Calculated properties

[HSE06 with spin-orbit coupling] InZnGeAs₃ [Cm, #8]: conduction-band-edge spin splitting calculated with HSE06 = 0.000 meV, linear spin-splitting coefficient at the conduction band minimum (HSE06) = 0.22 eV Å, Rashba character of the spin texture around the conduction band minimum in HSE06 = 84 %, HSE06 single-axis weight of the spin polarisation at the bottom of the conduction band = 86 %, HSE06 overall share of conduction-band-edge spins along a single axis = 86 %, HSE06 VBM valley splitting = 0.000 meV